[r2SCAN+U with independent particles and HSE06's gap, where absorption reaches 1 per μm] Na₂Ca₆Mn₈Si₁₅H₃O₄₂(BO₃) (P1), gap: HSE06, wavelength: 589, thickness: 500 (remark: by direct transitions alone, 0.88 eV above the indirect gap): photon energy at which the absorption coefficient reaches 1 μm⁻¹ = 4.98 eV
[r2SCAN with independent particles and HSE06's gap, where absorption reaches 1 per μm] tricalcium tungstate (R3), gap: HSE06, wavelength: 589, thickness: 500 (remark: by direct transitions alone, 0.07 eV above the indirect gap): photon energy at which the absorption coefficient reaches 1 μm⁻¹ = 5.17 eV
[r2SCAN+rVV10 with independent particles and HSE06's gap, where absorption reaches 1 per μm] Mg₅Cd₃Hf₄O₁₆ (C2), gap: HSE06, wavelength: 589, thickness: 500: photon energy at which the absorption coefficient reaches 1 μm⁻¹ = 4.85 eV
[r2SCAN with independent particles and HSE06's gap, where absorption reaches 1 per μm] CaCdBe(SO₄)F₄ (I-4m2), gap: HSE06, wavelength: 589, thickness: 500 (remark: 1.14 eV above the gap): photon energy at which the absorption coefficient reaches 1 μm⁻¹ = 7.71 eV